DFT results

At the DFT-r2SCAN level, monoclinic YCuS2 (space group #10) shows a bandgap pressure coefficient α_P of -35.9 meV/GPa, a calculated band-gap deformation potential dE_g/d ln V of 2.50 eV, a calculated change in the smallest direct energy gap per unit volumetric strain of 1.35 eV and a bulk modulus of 69.8 GPa. According to DFT-r2SCAN, hexagonal YbPdSn (space group #189) has an unscreened Drude plasma frequency ħω_p of 3.09 eV, a lowest principal unscreened plasma frequency of 2.75 eV, a ħω of the lowest plasmon of 13.28 eV, a plasmonic FOM (−Re ε/Im ε) at 633 nm of 0.01, a solar absorptance of an opaque sample of 44 % and a luminous transmittance T_lum for a 10 nm thin film of 27 %.